DFT results

1. Cl₈Li₂PbU (P1̄): r²SCAN+U hole eff. mass (4° from c) 3.2 m_e, mh* at 23° from [110] 30 m_e, mh* at 18° from [11̄0] 32 m_e
2. O₆Sr₂WY (P2₁/c): r²SCAN+U mh at 11° to the (001) plane normal 3.0 m_e, mh* along b 4.6 m_e, valence-band hole effective mass at an angle of 11° to a 10 m_e